Compound & Space group & System & Theory & Remark & ⁹¹Zr Fermi contact term A$_{iso}$ [MHz] \\
\hline
ordered Hf$_{0.5}$Zr$_{0.5}$O$_{2}$ & Pc & substitutional C on the O site complexed with substitutional Y on the Zr site, polar orthorhombic phase, Hf and Zr in alternate (001) planes, charge 0, spin 1/2, on the O site with 2 Hf and 1 Zr at a mean 2.11 Å, about C1 symmetry, nucleus: Zr with 7 O at 2.00 to 2.27 Å and 1 C at 2.73 Å, 2.73 Å from the atom with the most spin & HSE06 & this charge is never the stable one; the isotropic part is numerically unsure by about 3 MHz; the isotropic part lacks core polarization & 5.21 \\
baddeleyite (ZrO$_{2}$) & - & substitutional F on the O site complexed with substitutional Y on the Zr site, charge -1, spin 1/2, on the O site with 3 Zr at a mean 2.09 Å, about C1 symmetry, nucleus: Zr with 7 O at 2.06 to 2.25 Å, 3.4 Å from the atom with the most spin & r2SCAN on HSE06 geometries & hardly checked against measurements for such a metal; much of the isotropic part may be the PAW potential's error; the isotropic part is numerically unsure by about 3 MHz; the orbital term is left out, and may be large; the isotropic part lacks core polarization; in a test radical the isotropic part was over 25% off the all-electron value & -1.65 \\